Simulation summary

crystal; symmetry; case; method; largest local spin magnetic moment μ_spin [Bohr magnetons]
alpha-O; C2/m; uniaxial [010] strain of +2%, laterally clamped; DFT (LDA); 1.000
ZnMnCa2O2SeS; P3m1; -; SOGGA; 4.242